Computed values

Calculations on substitutional Ge on the P site (Ge_P) in monoclinic Ca4PBr5 (No. 12) (sublattice concentration 1/4) with BLYP+D3 (remark: doubtful: it includes the strain energy of another functional's geometry) yield a ΔE_sub of 2.76 eV. Calculations on substitutional P on the Se site (P_Se) (6-fold site) in rhombohedral Bi3Se4 (No. 166) (sublattice concentration 1/16) with GAM (remark: doubtful: it includes the strain energy of another functional's geometry) yield a ΔE_sub of 0.70 eV.